Simulation summary

DFT (r2SCAN) run on amorphous gallium-zinc oxide (5:1 Ga:Zn), Ga atom (bonded to 4 O; 3.72 Å from the defect) at an O vacancy (charge 0; the missing O was bonded to 3 Ga; nearest metals Ga at 1.5 Å, Ga at 1.6 Å, Ga at 2.3 Å, Ga at 3.4 Å and Ga at 3.4 Å) (remark: not checked against measurements; a learned potential made the glass; with the core hole its sign may differ) finished: initial-state Ga 1s binding energy relative to the average for gallium in the defect-free film = -0.10 eV, initial-state Ga 1s core-level binding energy shift relative to the same atom in the defect-free structure = 0.19 eV
DFT (r2SCAN) run on amorphous-phase Ga2O3, Ga atom (bonded to 4 O; 3.64 Å from the defect) at an O vacancy (charge 0; the missing O was bonded to 3 Ga; nearest metals Ga at 1.6 Å, Ga at 1.6 Å, Ga at 2.7 Å, Ga at 3.1 Å and Ga at 3.6 Å) (remark: not checked against measurements; a learned potential made the glass; with the core hole its sign may differ) finished: initial-state Ga 1s binding energy relative to the average for gallium in the defect-free film = -0.07 eV, initial-state Ga 1s core-level binding energy shift relative to the same atom in the defect-free structure = 0.02 eV
DFT (r2SCAN) run on amorphous indium-gallium oxide (1:1 In:Ga), Ga atom (bonded to 4 O; 3.91 Å from the defect) at an O vacancy holding one H (charge -1; as H on metal; the missing O was bonded to 4 In; nearest metals In at 2.0 Å, In at 2.1 Å, In at 2.3 Å, In at 2.4 Å and In at 3.8 Å) (remark: not checked against measurements; a learned potential made the glass; it may ionize in a larger cell; metals trap two of the electrons, and in HSE06 such forms are almost never as stable as charge +1; without the cell's charged background, about 0.2 eV higher per unit of positive charge; with the core hole its sign may differ) finished: initial-state Ga 1s binding energy relative to the average for gallium in the defect-free film = -0.43 eV, initial-state Ga 1s core-level binding energy shift relative to the same atom in the defect-free structure = -0.10 eV
DFT (r2SCAN) run on amorphous gallium-zinc oxide (1:1 Ga:Zn), Ga atom (neighbours O at 1.84, 1.84 and 1.86 Å; H at 1.61 Å; nearest metal Zn at 2.85 Å; 1.52 Å from the defect) at an O vacancy holding one H (charge +1; as H on metal; the missing O was bonded to 2 Ga and 1 Zn; nearest metals Ga at 1.5 Å, Ga at 2.1 Å, Zn at 2.3 Å, Ga at 3.3 Å and Ga at 3.4 Å) (remark: not checked against measurements; a learned potential made the glass; without the cell's charged background, about 0.2 eV higher per unit of positive charge; with the core hole its sign may differ) finished: initial-state Ga 1s binding energy relative to the average for gallium in the defect-free film = 0.27 eV, initial-state Ga 1s core-level binding energy shift relative to the same atom in the defect-free structure = 0.62 eV
DFT (r2SCAN) run on amorphous gallium-zinc oxide (2:1 Ga:Zn), Ga atom (bonded to 4 O; 3.28 Å from the defect) at an O vacancy with one H 2.8 Å away (charge -1; as H on metal; the missing O was bonded to 2 Ga and 1 Zn; the metals nearest to the vacant site are Ga at 1.5 Å, Ga at 1.5 Å, Zn at 2.6 Å, Ga at 3.5 Å and Zn at 3.5 Å) (remark: not checked against measurements; a learned potential made the glass; metals trap two of the electrons; without the cell's charged background, about 0.2 eV higher per unit of positive charge; with the core hole its sign may differ) finished: initial-state Ga 1s binding energy relative to the average for gallium in the defect-free film = -0.44 eV, initial-state Ga 1s core-level binding energy shift relative to the same atom in the defect-free structure = -0.24 eV
DFT (r2SCAN) run on amorphous indium-gallium oxide (1:5 In:Ga), Ga atom (bonded to 4 O; to 5 O without the defect; 2.47 Å from the defect) at an O vacancy holding one H (charge +1; as H on metal; the missing O was bonded to 4 Ga; nearest metals Ga at 1.9 Å, Ga at 2.1 Å, Ga at 2.5 Å, Ga at 2.7 Å and Ga at 3.0 Å) (remark: not checked against measurements; a learned potential made the glass; the structure isn't a minimum in HSE06; includes a lasting rearrangement of the glass; without the cell's charged background, about 0.2 eV higher per unit of positive charge; with the core hole its sign may differ) finished: initial-state Ga 1s binding energy relative to the average for gallium in the defect-free film = -0.18 eV, initial-state Ga 1s core-level binding energy shift relative to the same atom in the defect-free structure = -0.12 eV
DFT (r2SCAN) run on amorphous indium-gallium oxide (2:1 In:Ga), Ga atom (with a share of the trapped electrons; neighbours O at 1.88, 1.94 and 1.95 Å; nearest metal In at 2.73 Å; 1.62 Å from the defect) at an O vacancy holding one H (charge -1; as H on metal; the missing O was bonded to 2 In and 1 Ga; nearest metals Ga at 1.6 Å, In at 1.9 Å, In at 2.4 Å, In at 3.1 Å and Ga at 3.1 Å) (remark: not checked against measurements; a learned potential made the glass; metals trap two of the electrons, and in HSE06 such forms are almost never as stable as charge +1; without the cell's charged background, about 0.2 eV higher per unit of positive charge; with the core hole its sign may differ) finished: initial-state Ga 1s binding energy relative to the average for gallium in the defect-free film = 0.00 eV, initial-state Ga 1s core-level binding energy shift relative to the same atom in the defect-free structure = -0.04 eV
DFT (r2SCAN) run on amorphous gallium-zinc oxide (1:2 Ga:Zn), Ga atom (with a share of the trapped electrons; neighbours O at 1.89, 1.91 and 1.99 Å; nearest metal Zn at 2.37 Å; 4.7 Å from the defect) at interstitial H (charge -1; as a hydroxyl; nearest metals Zn at 2.4 Å, Zn at 2.5 Å, Zn at 2.6 Å, Zn at 2.6 Å and Ga at 3.2 Å) (remark: not checked against measurements; a learned potential made the glass; metals trap two of the electrons, and in HSE06 such forms are almost never as stable as charge +1; includes a lasting rearrangement of the glass; without the cell's charged background, about 0.2 eV higher per unit of positive charge; with the core hole its sign may differ) finished: initial-state Ga 1s binding energy relative to the average for gallium in the defect-free film = -0.26 eV, initial-state Ga 1s core-level binding energy shift relative to the same atom in the defect-free structure = -0.21 eV